Calculated properties

Formula  Space group  Case  Theory  Remark  Result
Sb2InSe4Cl  P-1  -  DFT-r2SCAN  -  hole mass (harmonic mean over directions) 0.847 m_e
NiBiTe  Pmn2_1  (110) surface plane, 12.7 Å film  MS-B86bl  -  calculated band gap 0.00 eV
Y3PdAuAgIn3  P3  neutral N interstitial, 27-atom cell  rev-vdW-DF2  -  density of states within about 0.4 eV of the Fermi level 0.441 states/eV per atom
Ba5Ga5Sn  P-6m2  -  DFT-r2SCAN  doubtful  density of states within about 0.4 eV of the Fermi level 0.332 states/eV per atom
NbNi2Al3  P4/mmm  (110) surface plane, 4.0 Å film  WC  -  density of states within about 0.2 eV of the Fermi level 0.633 states/eV per atom
Cd2STe  P3m1  N substituting for S (site 2 of 3), 1 in 9  DFT-r2SCAN  -  lattice constant a 4.337 Å; lattice constant c 21.57 Å; mean distance from the doped site to its 4 nearest neighbours 2.208 Å; change in volume per atom -2.949 %
Cd2MgZn5Te8  Cm  -  DFT-r2SCAN  -  mean electron mass 0.12 m_e
MgTiCu4In2  P4/mmm  Hf-on-Ti substitution (Hf_Ti), 1 in 4  AM05  -  density of states within about 0.4 eV of the Fermi level 0.341 states/eV per atom
SnPb2CdTe4  P2/m  -  DFT-PBEsol  -  elastic Debye temperature 178.2 K
Fr3KCl4  Cmmm  -  DFT-HSE06  -  bulk modulus 13 GPa
wurtzite ZnTe  P6_3mc  Fe-on-Zn substitution (Fe_Zn), 12.5% Fe  DFT-r2SCAN  -  lattice constant a 4.312 Å; lattice constant c 7.105 Å; mean distance from the doped site to its 4 nearest neighbours 2.648 Å; change in volume per atom 0.155 %
MgCuP  P4/nmm  (001) surface plane, 12.2 Å film  DFT-HSE06  -  surface energy 0.80 J/m2
KAlSeS  C2  -  HSE06+BSE  -  reflectance at 589 nm 13.42 %; refractive index at 589 nm 2.156
Au5SnAs2  Immm  -  DFT (LDA)  -  calculated band gap 0.00 eV
hexagonal LiCdBO3  -  Sb-on-Cd substitution (Sb_Cd), 1 in 6  DFT-r2SCAN  doubtful: a label or description may not fit the structure that was computed  mean distance from the doped site to its 5 nearest neighbours 2.436 Å
Sr2RuFeO6  C2/m  neutral vacancy on the Fe sublattice (V_Fe), 40-atom cell  PBEsol+DMFT  -  largest lasting moment of a d shell in the paramagnet 4.307 μB; largest instantaneous moment of a d shell 4.394 μB